{"formula": "rhombohedral ordered W0.875Mo0.125", "sg": "R-3m, #166", "xc": "r²SCAN", "shear modulus [GPa]": 158, "Young's modulus [GPa]": 406}
{"formula": "orthorhombic dysprosium manganite", "sg": "Pnma, #62", "xc": "r2SCAN+U", "shear modulus [GPa]": 80, "Young's modulus [GPa]": 208}
{"formula": "Cr2Ta2O11", "sg": "P21/m", "xc": "r2SCAN+U", "shear modulus [GPa]": 26, "Young's modulus [GPa]": 63}
{"formula": "cubic MgRh3H", "sg": "Pm-3m, #221", "xc": "r²SCAN", "shear modulus [GPa]": 90, "Young's modulus [GPa]": 233}
{"formula": "rhombohedral aluminum carbide", "sg": "R-3m, #166", "xc": "r²SCAN", "shear modulus [GPa]": 124, "Young's modulus [GPa]": 300}
{"formula": "YIr2P", "sg": "I41/amd", "xc": "r²SCAN", "shear modulus [GPa]": 79, "Young's modulus [GPa]": 208}
{"formula": "orthorhombic Rh2ZrSi", "sg": "Cmcm, #63", "xc": "r²SCAN", "shear modulus [GPa]": 75, "Young's modulus [GPa]": 201}
{"formula": "half-Heusler NbCoSb", "sg": "F-43m", "xc": "PBEsol", "shear modulus [GPa]": 66, "Young's modulus [GPa]": 176}
{"formula": "orthorhombic bismuth zinc oxyborate", "sg": "Pba2, #32", "xc": "r²SCAN", "shear modulus [GPa]": 49, "Young's modulus [GPa]": 127}
{"formula": "Mg2CoTa2O8", "sg": "C2/c", "xc": "r²SCAN", "shear modulus [GPa]": 69, "Young's modulus [GPa]": 182}
{"formula": "orthorhombic Tm3Cu4Ge4", "sg": "Immm, #71", "xc": "r²SCAN", "shear modulus [GPa]": 77, "Young's modulus [GPa]": 188}
{"formula": "tetragonal Mg4Ni", "sg": "I4/m, #87", "xc": "r2SCAN+rVV10", "shear modulus [GPa]": 33, "Young's modulus [GPa]": 81}